With HSE06 on r2SCAN geometries, we obtain for Ge:Tl (Fd-3m, [Tl] = 6.8×10²⁰ cm⁻³, 1.56% of Ge sites) (periodic array of neutral dopants, at the undoped r2SCAN lattice, no spin-orbit coupling, conduction band edge taken at L) (remark: not checked against measurements) a dopant scattering potential for holes (rms matrix element times cell volume, between states 0.55 Å⁻¹ apart and 0.38 eV from the band edge) of 120 eV Å³. Calculations on GaAs:Ge (F-43m, N_Ge = 8.1×10²⁰ cm⁻³, 3.7% of As sites) (periodic array of neutral dopants, at the undoped r2SCAN lattice, no spin-orbit coupling) with LAK on r2SCAN geometries (remark: not checked against measurements) yield a dopant scattering potential for holes (rms matrix element times cell volume, between states 0.64 Å⁻¹ apart and 0.34 eV from the band edge) of 56 eV Å³. Calculations on Ge:Al (Fd-3m, [Al] = 8.1×10²⁰ cm⁻³, 1.85% of Ge sites) (periodic array of neutral dopants, at the undoped r2SCAN lattice, no spin-orbit coupling, conduction band edge taken at L) with TASK on r2SCAN geometries (remark: not checked against measurements) yield a dopant scattering potential for holes (rms matrix element times cell volume, between states 0.64 Å⁻¹ apart and 0.47 eV from the band edge) of 19 eV Å³. With LAK on r2SCAN geometries, we obtain for hexagonal GaN (P63mc) in which Mg substitutes for 2.08% of the Ga (dopant concentration 9.2×10²⁰ cm⁻³) (periodic array of neutral dopants, at the undoped r2SCAN lattice, no spin-orbit coupling) (remark: not checked against measurements) a dopant scattering potential for holes (rms matrix element times cell volume, between states 0.61 Å⁻¹ apart and 0.17 eV from the band edge) of 30 eV Å³. Calculations on Ge (Fd-3m) with Al on 0.463% of the Ge sites (2.0×10²⁰ cm⁻³) (periodic array of neutral dopants, at the undoped r2SCAN lattice, no spin-orbit coupling, conduction band edge taken at L) with LAK on r2SCAN geometries (remark: not checked against measurements) yield a dopant scattering potential for holes (rms matrix element times cell volume, between states 0.37 Å⁻¹ apart and 0.16 eV from the band edge) of 66 eV Å³. With LAK on r2SCAN geometries, we obtain for GaAs:Be (F-43m, N_Be = 6.9×10²⁰ cm⁻³, 3.12% of Ga sites) (periodic array of neutral dopants, at the undoped r2SCAN lattice, no spin-orbit coupling) (remark: not checked against measurements) a dopant scattering potential for holes (rms matrix element times cell volume, between states 0.55 Å⁻¹ apart and 0.27 eV from the band edge) of 21 eV Å³. Calculations on SiGe:Ga (F-43m, N_Ga = 7.3×10²⁰ cm⁻³, 3.12% of Si sites) (ordered alloy, periodic array of neutral dopants, at the undoped r2SCAN lattice, no spin-orbit coupling) with TASK on r2SCAN geometries (remark: not checked against measurements) yield a dopant scattering potential for holes (rms matrix element times cell volume, between states 0.57 Å⁻¹ apart and 0.34 eV from the band edge) of 72 eV Å³. With TASK on r2SCAN geometries, we obtain for SiGe (space group F-43m) doped with 7.3×10²⁰ cm⁻³ Tl occupying 3.12% of the Si sublattice (long-range-ordered alloy, regularly spaced neutral dopants, constrained to the pristine r2SCAN cell, no SO coupling) (remark: not checked against measurements) a dopant scattering potential for holes (rms matrix element times cell volume, between states 0.57 Å⁻¹ apart and 0.34 eV from the band edge) of 150 eV Å³. Calculations on 2H-MoS<sub>2</sub>:Ta (P63/mmc, [Ta] = 7.7×10²⁰ cm⁻³, 4.17% of Mo sites) (bulk layered crystal, periodic array of neutral dopants, at the undoped r2SCAN+rVV10 lattice, no spin-orbit coupling) with TASK on r2SCAN+rVV10 geometries (remark: not checked against measurements) yield a dopant scattering potential for holes (rms matrix element times cell volume, between states 0.66 Å⁻¹ apart and 0.62 eV from the band edge) of 94 eV Å³. With DFT (r2SCAN), we obtain for InAs:Cd (F-43m, N_Cd = 6.6×10²⁰ cm⁻³, 3.7% of In sites) (periodic array of neutral dopants, at the undoped r2SCAN+rVV10 lattice, no spin-orbit coupling) (remark: not checked against measurements) a dopant scattering potential for holes (rms matrix element times cell volume, between states 0.60 Å⁻¹ apart and 0.28 eV from the band edge) of 18 eV Å³. Calculations on InAs (F-43m) with Mg on 6.25% of the In sites (1.1×10²¹ cm⁻³) (periodic array of neutral dopants, at the undoped r2SCAN+rVV10 lattice, no spin-orbit coupling) with LAK on r2SCAN geometries (remark: not checked against measurements) yield a dopant scattering potential for holes (rms matrix element times cell volume, between states 0.73 Å⁻¹ apart and 0.26 eV from the band edge) of 18 eV Å³. Calculations on Ge:Al (Fd-3m, [Al] = 6.8×10²⁰ cm⁻³, 1.56% of Ge sites) (periodic array of neutral dopants, at the undoped r2SCAN lattice, no spin-orbit coupling, conduction band edge taken at L) with HSE06 on r2SCAN geometries (remark: not checked against measurements) yield a dopant scattering potential for holes (rms matrix element times cell volume, between states 0.55 Å⁻¹ apart and 0.38 eV from the band edge) of 46 eV Å³.